Computed values

formula, system, method, remark, result
amorphous SiO2 surface with an OH density of 4.1 nm⁻², "MoCl5 adsorbed on a full inhibitor layer of pivalic acid (bound by tBuCOOH + OH* → C5H9O2* + H2O; 2.8 per nm²), less one molecule per cell,, 1.45 nm² cell", transition-state theory on rev-vdW-DF2//r²SCAN+rVV10, not checked against measurements; one patch of a glass that a learned potential made; the slab has a lower form; with estimated vibrations, molecular desorption activation energy from the local Arrhenius slope at 400 °C 0.86 eV; log10 of the molecular desorption rate constant in s⁻¹ at 250 °C 9.2; log10 of the molecular desorption rate constant in s⁻¹ at 400 °C 11.1; log10 of the molecular desorption rate constant in s⁻¹ at 550 °C 12.2
bare W(110), "HfCl4 adsorbed on a full inhibitor layer of N,N-dimethylaniline (bound by PhNMe2 → C8H10N* + ½ H2; 2.0 per nm²), less one molecule per cell,, 1.48 nm² cell", transition-state theory on optB88-vdW//r²SCAN+rVV10, not checked against measurements; with estimated vibrations, molecular desorption activation energy from the local Arrhenius slope at 250 °C 3.17 eV; log10 of the molecular desorption rate constant in s⁻¹ at 150 °C -19.5; log10 of the molecular desorption rate constant in s⁻¹ at 250 °C -12.2; log10 of the molecular desorption rate constant in s⁻¹ at 350 °C -7.3
clean (0001) facet of Ru, "RuO4 adsorbed on a full inhibitor layer of butanal (bound by butanal → C4H7O* + ½ H2; 3.8 per nm²), 1.57 nm² cell", transition-state theory on r²SCAN+rVV10, "not checked against measurements; it binds more strongly between the inhibitors; the adsorbed precursor is ionized, so this holds only at about one per cell; with estimated vibrations", molecular desorption activation energy from the local Arrhenius slope at 250 °C 0.99 eV; log10 of the prefactor of molecular desorption in s⁻¹ at 250 °C 15.4; log10 of the molecular desorption rate constant in s⁻¹ at 150 °C 3.6; log10 of the molecular desorption rate constant in s⁻¹ at 250 °C 5.9; log10 of the molecular desorption rate constant in s⁻¹ at 350 °C 7.4
amorphous HfO2 with 6.7 OH per nm², "tetrakis(tert-butoxo)hafnium adsorbed on a full inhibitor layer of trimethoxy(propyl)silane (bound by Si(nPr)(OMe)3 + H* → SiC5H13O2* + CH4O; 2.5 per nm²), less one molecule per cell,, 1.19 nm² cell", transition-state theory on rev-vdW-DF2//r²SCAN+rVV10, not checked against measurements; crowded by its periodic images; one patch of a glass that a learned potential made; with estimated vibrations, molecular desorption activation energy from the local Arrhenius slope at 250 °C 0.91 eV; log10 of the molecular desorption rate constant in s⁻¹ at 150 °C 10.0; log10 of the molecular desorption rate constant in s⁻¹ at 250 °C 12.1
amorphous Al2O3 surface with an OH density of 7.2 nm⁻², "(dimethylamino)dimethyl(octyl)silane adsorbed, 2.22 nm² cell", transition-state theory on r²SCAN+rVV10, not checked against measurements; crowded by its periodic images; one patch of a glass that a learned potential made; the slab has a lower form, molecular desorption activation energy from the local Arrhenius slope at 250 °C 1.60 eV; log10 of the prefactor of molecular desorption in s⁻¹ at 250 °C 22.6; log10 of the molecular desorption rate constant in s⁻¹ at 150 °C 3.5; log10 of the molecular desorption rate constant in s⁻¹ at 250 °C 7.2; log10 of the molecular desorption rate constant in s⁻¹ at 350 °C 9.7; log10 of the molecular desorption rate constant in s⁻¹ at 450 °C 11.4
a-Si3N4 with 4.3 NH2/nm² and 4.3 NH/nm², "methoxo(methyl)bis(methylcyclopentadienyl)hafnium adsorbed on a full inhibitor layer of acetic acid (bound by AcOH + NH2* → C2H3O2* + NH3; 4.3 per nm²), 1.16 nm² cell", transition-state theory on ωB97M-V//r²SCAN+rVV10, not checked against measurements; one patch of a glass that a learned potential made; the slab has a lower form; with estimated vibrations, molecular desorption activation energy from the local Arrhenius slope at 250 °C 0.87 eV; log10 of the molecular desorption rate constant in s⁻¹ at 150 °C 8.3; log10 of the molecular desorption rate constant in s⁻¹ at 250 °C 10.4; log10 of the molecular desorption rate constant in s⁻¹ at 350 °C 11.7
"TiN(111) terminated by a full O overlayer where the next N plane would sit, with one H per three O", "(cyclopentadienyl)tris(dimethylamido)hafnium adsorbed, 0.93 nm² cell", transition-state theory on r²SCAN+rVV10, not checked against measurements; crowded by its periodic images, molecular desorption activation energy from the local Arrhenius slope at 250 °C 1.44 eV; log10 of the prefactor of molecular desorption in s⁻¹ at 250 °C 21.3; log10 of the molecular desorption rate constant in s⁻¹ at 150 °C 4.1; log10 of the molecular desorption rate constant in s⁻¹ at 250 °C 7.4; log10 of the molecular desorption rate constant in s⁻¹ at 350 °C 9.7; log10 of the molecular desorption rate constant in s⁻¹ at 450 °C 11.3
clean (110) facet of Mo, "hexafluoroacetylacetone (enol) adsorbed, 1.12 nm² cell", transition-state theory on rev-vdW-DF2//r²SCAN+rVV10, this method missed its lab check on desorption, molecular desorption activation energy from the local Arrhenius slope at 250 °C 3.12 eV; log10 of the molecular desorption rate constant in s⁻¹ at 150 °C -17.7; log10 of the molecular desorption rate constant in s⁻¹ at 250 °C -10.5; log10 of the molecular desorption rate constant in s⁻¹ at 350 °C -5.7; log10 of the molecular desorption rate constant in s⁻¹ at 450 °C -2.3
clean (111) facet of Cu, "imidazole adsorbed, 0.88 nm² cell", transition-state theory on rev-vdW-DF2//r²SCAN+rVV10, this method missed its lab check on desorption, molecular desorption activation energy from the local Arrhenius slope at 250 °C 0.71 eV; log10 of the molecular desorption rate constant in s⁻¹ at 150 °C 8.1; log10 of the molecular desorption rate constant in s⁻¹ at 250 °C 9.7; log10 of the molecular desorption rate constant in s⁻¹ at 350 °C 10.8; log10 of the molecular desorption rate constant in s⁻¹ at 450 °C 11.5